Computed values

| formula | symmetry | system | method | remark | result |
|---|---|---|---|---|---|
| Cd5ZnSe5Te | Pmm2 | - | HSE06 hybrid DFT | - | calculated largest eigenvalue gap in the neighborhood of the Fermi level 1.308 eV; calculated electronic gap between occupied and empty levels 1.308 eV |
| NiZnGa | P42/mmc | neutral Ni-on-Ga antisite defect (Ni(Ga)), supercell of 24 atoms | HSE06 hybrid DFT | - | average DOS within approximately ±0.4 eV of the Fermi level 0.327 states/eV per atom |
| CrIr5 | Amm2 | neutral Ir vacancy defect (Vac(Ir)) (site 2 of 5), supercell of 36 atoms | r2SCAN meta-GGA | - | average DOS within approximately ±0.4 eV of the Fermi level 0.896 states/eV per atom |
| Pd2AuAl | P4/mmm | - | r²SCAN+SOC | - | average DOS within approximately ±0.4 eV of the Fermi level 0.309 states/eV per atom |
| calcium metaborate (CaB2O4) | P1 | neutral B vacancy defect (Vac(B)) (3-fold site), supercell of 28 atoms | HSE06 hybrid DFT | - | mean outward relaxation of the nearest neighbours around the defect -0.141 Å; largest displacement of a host atom 0.974 Å |
| Ga2Al3P5 | C2 | (100) surface, 12.9 Å film | PET-OMAD-S+D3(BJ) (machine-learned potential) | - | surface formation energy 1.80 J m-2 |
| ZrWMo2S8 | P3m1 | - | rev-vdW-DF2 | - | average DOS within approximately ±0.4 eV of the Fermi level 0.142 states/eV per atom |
| PdNiAgIn2 | P3m1 | - | r2SCAN meta-GGA | - | average DOS within approximately ±0.4 eV of the Fermi level 0.466 states/eV per atom |
| ordered Ir4Mg2.5Cd0.5Si | Amm2 | - | HSE06 hybrid DFT | - | calculated electronic band gap 0.00 eV |
| TiNbCo2Si2 | Cm | - | DFT-LDA | doubtful: it includes the strain energy of another functional's geometry | NbCoSi–TiCoSi mixing energy (R-3m endmembers as reference) -8.087 meV/atom |
| Nb2VSi2 | P4/mbm | neutral Si vacancy defect (Va(Si)), supercell of 30 atoms | MS-B86bl | - | average DOS within approximately ±0.4 eV of the Fermi level 0.594 states/eV per atom |
| NaCl-type neptunium monotelluride | - | substitutional I on the Te site (I(Te)), 1 of 16 replaced | r2SCAN meta-GGA | - | average DOS within approximately ±0.4 eV of the Fermi level 1.484 states/eV per atom; spin polarization P close to the Fermi level 70.82 %; M_tot per cell 71.05 Bohr magnetons; maximum atom-resolved spin moment 4.185 Bohr magnetons |
| cubic magnesium peroxide | - | (110) facet, d_slab = 5.1 Å | r2SCAN meta-GGA | - | electron affinity χ 2.38 eV |
| MgRh3In2 | P-3m1 | - | PET-OMat-S (machine-learned potential) | - | G_Hill 70.80 GPa; Young's modulus E in the Hill approximation 181.6 GPa; C11 239.8 GPa; C12 92.71 GPa; C13 83.83 GPa; C33 253.5 GPa |
| ordered Mg0.25Cd0.25Hg0.5Se | I-42m | - | PET-OMat-S (machine-learned potential) | - | incompressibility 43 GPa |
| Ca4Ag3Ge | R-3m | neutral Ge-on-Ca antisite defect (Ge(Ca)) (8-fold site), supercell of 32 atoms | r2SCAN meta-GGA | - | mean outward relaxation of the nearest neighbours around the defect -0.311 Å; largest displacement of a host atom 0.647 Å |
| Gd6MoO12 | R-3 | - | WC | - | maximum atom-resolved spin moment 6.869 Bohr magnetons |
| ordered Zr0.75Ti0.25S2 | R-3m | 2D sheet, 1-layer | HSE06+D3 | - | cleavage energy 0.23 J m-2 |
| Ni3Sb | I4/mmm | (100) facet, d_slab = 9.2 Å | DFT-LDA | - | vacuum work function 4.78 eV |
| Ti2Rh5Si | Pbam | - | optB88-vdW | - | average DOS within approximately ±0.4 eV of the Fermi level 0.423 states/eV per atom |
| BaCaNi | P21/m | - | DFT (PBEsol) | - | ΔH_f -0.06 eV atom⁻¹ |
| ScGeTe4 | Cmc21 | - | r²SCAN+rVV10 | - | average DOS within approximately ±0.4 eV of the Fermi level 0.391 states/eV per atom |
| ordered PtSe1.8Te0.2 | P3m1 | neutral Se vacancy defect (Vac(Se)) (site 7 of 9), supercell of 45 atoms | rVV10 | - | average DOS within approximately ±0.4 eV of the Fermi level 0.354 states/eV per atom |
| ZrIr3B4 | P63/m | substitutional Hf on the Zr site (Hf(Zr)), with 16.7% hafnium | r2SCAN meta-GGA | - | unit-cell parameter a 7.582 Å; unit-cell parameter c 3.526 Å; average bond length at the dopant site (18 nearest neighbors) 2.787 Å; relative change in volume per atom -0.203 % |